Computed values

Crystal & System & Method & Remark & out-of-plane polar cation–anion displacement in cation layer 1 [Å] & out-of-plane polar cation–anion displacement in cation layer 2 [Å] & out-of-plane polar cation–anion displacement in cation layer 3 [Å] & out-of-plane polar cation–anion displacement in cation layer 4 [Å] & out-of-plane polar cation–anion displacement in cation layer 5 [Å] & out-of-plane polar cation–anion displacement in cation layer 6 [Å] \\
\hline
short-circuited Pt(111)/Hf$_{0.5}$Zr$_{0.5}$O$_{2}$(111)/Pt(111) capacitor with the film in the ferroelectric Pca2_1 phase & 6 cation planes thick, ordered alloy, fcc Pt strained to fit the film, abrupt single-domain model, polarization counted from cubic fluorite, with 1/2 N added for each outermost cation at its top interface, polarized toward the top interface, planes counted from the interface that the polarization points away from & r2SCAN+rVV10 & not checked against measurements; an electrode reconstructed & 0.12 & 0.16 & 0.16 & 0.16 & 0.16 & 0.16 \\